Computed values

Q: What does DFT-r2SCAN give for Sn_Au^× in AuSn3 [#5] (supercell of 32 atoms)?
A: The DOS near EF (about ±0.4 eV) is 0.426 states/eV per atom.